First-principles data

Task: estimate the rVV10 result for TaReS3Te (P3m1) (remark: doubtful).
Answer: D(E) averaged from about 0.2 eV below to about 0.2 eV above E_F 0.827 states/eV per atom

Task: estimate the LDA result for CsCl-type RuSi (Pm-3m).
Answer: D(E) averaged from about 0.2 eV below to about 0.2 eV above E_F 0.112 states/eV per atom

Task: estimate the rev-vdW-DF2 result for Hf2NbN3 (Immm).
Answer: D(E) averaged from about 0.2 eV below to about 0.2 eV above E_F 0.300 states/eV per atom

Q: What does r²SCAN+SOC give for Sc3SbBi2 (P-3m1)?
A: The D(E) averaged from about 0.2 eV below to about 0.2 eV above E_F is 0.179 states/eV per atom.

Task: estimate the rVV10 result for MgYSn2 (P4/mmm).
Answer: D(E) averaged from about 0.2 eV below to about 0.2 eV above E_F 0.480 states/eV per atom and avg. Fermi velocity v_F 7.010 10⁵ m/s

Q: What does r2SCAN give for alpha-tin monoxide (P4/nmm) (-1% uniaxial strain along [110])?
A: The D(E) averaged from about 0.2 eV below to about 0.2 eV above E_F is 0.031 states/eV per atom.

Task: estimate the rev-vdW-DF2 result for Ag2Br3Cl (Pm).
Answer: D(E) averaged from about 0.2 eV below to about 0.2 eV above E_F 0.698 states/eV per atom

Q: What does PBEsol give for YHf2N3 (P-3m1)?
A: The D(E) averaged from about 0.2 eV below to about 0.2 eV above E_F is 0.245 states/eV per atom.

Q: What does LDA+SOC give for PdAuIn2 (P-3m1) (+3% biaxial strain in the (0001) plane)?
A: The D(E) averaged from about 0.2 eV below to about 0.2 eV above E_F is 0.420 states/eV per atom and the avg. Fermi velocity v_F is 9.035 10⁵ m/s.

Task: estimate the BEEF-vdW result for Mg2Cu6B (Fm-3m).
Answer: D(E) averaged from about 0.2 eV below to about 0.2 eV above E_F 0.261 states/eV per atom

Task: estimate the mBEEF result for Ta2HfAsP2 (Amm2) (on the lattice of Ta2NbAsP2).
Answer: D(E) averaged from about 0.2 eV below to about 0.2 eV above E_F 0.619 states/eV per atom

Q: What does r2SCAN give for VNi2 (Cmcm)?
A: The D(E) averaged from about 0.2 eV below to about 0.2 eV above E_F is 0.684 states/eV per atom, the spin polarization ratio near the Fermi energy is 0.24 %, the Hill shear modulus is 86.23 GPa, the E_VRH is 229.8 GPa, the largest on-site spin moment is 0.510 μ_B and the isotropic Poisson ratio (VRH) is 0.333.